At the PBE level, ordered SrHf<sub>0.5</sub>Zr<sub>0.5</sub>O<sub>3</sub> (P4/mcc) (-0.75% biaxial strain parallel to (001)) shows a lattice parameter a of 5.756 Å, a c lattice constant of 8.405 Å, a crystal density of 6.452 g/cm3, a mean nearest-neighbour distance of 2.195 Å, a shortest Zr–neighbor distance in the first coordination shell of 2.096 Å and a distance from zirconium to the furthest atom in its first coordination sphere of 2.101 Å.
At the PBE+U level, Li<sub>2</sub>MnRhF<sub>7</sub> (Ima2) shows a lattice parameter a of 10.95 Å, a unit cell dimension b of 6.794 Å and a c lattice constant of 7.867 Å.